elementary step CH3CH(CH3)OH* → CH3CH(CH3)O* + H* on C6H6-covered Mo(110) with 1.7 preadsorbed C6H6 per nm², 1.75 nm² cell; harmonic transition-state theory on RPBE//rev-vdW-DF2 (remark: may be too fast, as any rise to the separated fragments isn't counted; the reactant is unbound in this method, so this means little); base-10 logarithm of the forward reaction rate constant in s⁻¹ at 200 °C: 11.2; base-10 logarithm of the forward reaction rate constant in s⁻¹ at 300 °C: 11.5; base-10 logarithm of the forward reaction rate constant in s⁻¹ at 400 °C: 11.8